Task: estimate the r²SCAN result for SrAg2SiTe4 (space group I-42m).
Answer: crystal density 5.62 g/cm3, formation energy ΔEcp relative to the most competing phases 28 meV per atom and E_coh 3.23 eV/atom

Task: estimate the r²SCAN result for Ni4Cu4GaAl7 (space group P4/mmm).
Answer: mean atomic volume 12.3 Å^3/atom

Q: What does r²SCAN give for LiZr2O2N (space group P-3m1)?
A: The formation enthalpy is -2.54 eV/atom.

Q: What does r²SCAN give for Na2Lu4Si7CP2N16 (space group Cm)?
A: The crystal density is 5.48 g/cm3, the formation energy ΔEcp relative to the most competing phases is 66 meV per atom and the E_coh is 5.77 eV/atom.